Calculated properties

With r2SCAN, we obtain for the (010) surface of InScN2 [Pmc21] (12.2 Å film) a surface formation energy of 1.44 J m⁻².

With rev-vdW-DF2, we obtain for ZnSb2 [No. 14] (remark: doubtful: it includes the strain energy of another functional's geometry) a formation energy per atom of 0.02 eV per atom.

Calculations on FePd3Cu [Cmcm] with MS-B86bl yield a DOS near EF (about ±0.2 eV) of 0.516 states/eV per atom, a spin polarisation in the vicinity of the Fermi level of -39.90 % and a largest local spin magnetic moment μ_spin of 3.377 μB.

Calculations on AgCuAl [No. 11] with r2SCAN yield a volume of 14.5 Å³ per atom.

With LAK, we obtain for an ultrathin sheet of PbAt2 [No. 166] (thickness of 2 layers) an IP of 5.88 eV.

Calculations on the (101) face of V3Cr2Ru [No. 123] (8.3 Å slab) with r²SCAN+rVV10 yield a WF of 3.94 eV.

With BEEF-vdW, we obtain for a (11-20) slab of PtFeO2 (thickness: approx. 8 Å, indexing: ordered cell) a DOS near EF (about ±0.2 eV) of 0.808 states/eV per atom, a spin polarisation in the vicinity of the Fermi level of -21.93 % and a largest local spin magnetic moment μ_spin of 3.079 μB.

With r²SCAN+SOC, we obtain for Nb2WMo6 [C2/m] a DOS near EF (about ±0.2 eV) of 0.485 states/eV per atom.